compound & case & theory & shortest N–Ru bond length between adsorbate and surface [Å] & N–N bond distance in the adsorbate [Å] \\
\hline
N$_2$* on F-precovered Ru(0001), 11.8 F nm⁻² & cell cross-section 1.02 nm^2 & rev-vdW-DF2 & 2.04 & 1.11 \\